Simulation summary

With PBE0-D3(BJ)/SMD//B3LYP-D4, we obtain for the aqueous cleavage of the Si-N bond of Si(OH)F2-NHSiH3 (a cluster model of silicon nitride) by H3PO4 with H3O⁺ (3 further explicit waters, etchant at 1 mol/L, its parts already together, associative path) (remark: this method missed its lab check; the change with temperature is unreliable; ωB97M-V's Si-N barriers are far below those from measured etch rates) a log10 of the Eyring rate per bond in s⁻¹ (80 °C, 1 mol/L of preassociated etchant) of 3.1 and a log10 of the Eyring rate per bond in s⁻¹ (160 °C, 1 mol/L of preassociated etchant) of 3.0. Calculations on the aqueous cleavage of the Si-Si bond of Si(SiH3)(OH)2-SiH3 (a cluster model of silicon) by OH⁻ (1 further explicit water, etchant at 1 mol/L, associative path) with r2SCAN-D4/SMD//B3LYP-D4 (remark: this method missed its lab check; the change with temperature is unreliable; with so few waters the barrier may be far off) yield a log10 of the Eyring rate per bond in s⁻¹ (80 °C, 1 mol/L of etchant) of 6.3. Calculations on the aqueous cleavage of the Hf-O bond of Hf(OH)3-OZr(OH)3 (a cluster model of doped or mixed HfO2) by F⁻ (3 additional explicit water molecules, 1 M etchant, pathway in which the metal first binds the incoming group) with ωB97M-V/SMD//B3LYP-D4 (remark: this method missed its lab check; the metal has fewer neighbors than in many solids, so may react far more easily than its film; the metal may hold too few waters; ωB97M-V's barriers on metals are below measured ones; forms with a further bridge, which can be much lower, were left out) yield a log10 of the Eyring rate per bond in s⁻¹ (25 °C, 1 mol/L of etchant) of 2.9. Calculations on the aqueous cleavage of the Ge-O bond of Ge(GeH3)3-OH (a cluster model of germanium) by F⁻ (3 further explicit waters, etchant at 1 mol/L, associative path) with r2SCAN-D4/SMD//B3LYP-D4 (remark: this method missed its lab check; the change with temperature is unreliable; rough, as its top isn't a saddle) yield a log10 of the Eyring rate per bond in s⁻¹ (80 °C, 1 mol/L of etchant) of 0.5. Calculations on the aqueous cleavage of the Si-O bond of Si-OH at a corner of the cage Si4O6, whose other corners bear H (a cluster model of SiO2) by acid hydrolysis with H3O⁺ (3 further explicit waters, etchant at 1 mol/L, associative path) with r2SCAN-D4/SMD//B3LYP-D4 (remark: this method missed its lab check; the change with temperature is unreliable; probably too high, as the hydronium must stay beside the bond) yield a log10 of the Eyring rate per bond in s⁻¹ (80 °C, 1 mol/L of etchant) of 1.4 and a log10 of the Eyring rate per bond in s⁻¹ (160 °C, 1 mol/L of etchant) of 1.6. Calculations on the O–O-preserving pathway for Ti–N cleavage by H₂O₂(aq) in a Ti(OH)₃-NHTi(OH)₃ cluster representing the oxidized surface of titanium nitride (3 additional explicit water molecules, 1 M etchant, pathway in which the metal first binds the incoming group) with ωB97M-V/C-PCM//B3LYP-D4 (remark: this method missed its lab check; the change with temperature is unreliable; the metal has fewer neighbors than in many solids, so may react far more easily than its film; the metal may hold too few waters; ωB97M-V's barriers on metals are below measured ones; forms with a further bridge, which can be much lower, were left out) yield a log10 of the Eyring rate per bond in s⁻¹ (80 °C, 1 mol/L of etchant) of 9.5. With DLPNO-CCSD(T)/CBS//B3LYP-D4 plus ωB97M-V/SMD solvation, we obtain for H₃O⁺-mediated hydrolysis of the Si-H bond of the SiH₂(GeH₃)-H cluster (model for SiGe) in water (1 M etchant, +3 explicit H2O, direct reaction, no adduct formed) (remark: this method missed its lab check; the change with temperature is unreliable; probably too high, as the hydronium must stay beside the bond) a log10 of the Eyring rate per bond in s⁻¹ (80 °C, 1 mol/L of etchant) of -9.5 and a log10 of the Eyring rate per bond in s⁻¹ (160 °C, 1 mol/L of etchant) of -7.0. Calculations on the aqueous cleavage of the Si-Si bond of SiH(OSiH3)(SiH3)-SiH3 (a cluster model of silicon's native oxide) by HF2⁻ (3 further explicit waters, etchant at 1 mol/L, associative path) with r2SCAN-D4/SMD//B3LYP-D4 (remark: this method missed its lab check; the change with temperature is unreliable) yield a log10 of the Eyring rate per bond in s⁻¹ (80 °C, 1 mol/L of etchant) of 1.1.